W(CO)6 adsorbed on β-Si3N4(0001) with 6.0 OH and 6.0 NH per nm², coverage 0.67 per nm², intact | r²SCAN+rVV10 (remark: the surface is metastable, as it has a lower form) | closest nonbonded contact between adsorbate O and surface H: 2.44 Å
amorphous SiO₂ with 2.1 OSiMe3 and 2.1 OH per nm², with adsorbed Mo(CO)₆, coverage 0.69 per nm², intact | r²SCAN+rVV10 (remark: one small patch, and a learned potential made the glass; the surface is metastable, as it has a lower form) | closest nonbonded contact between adsorbate O and surface H: 2.56 Å | largest change in molybdenum-carbon bond length on adsorption: 0.016 Å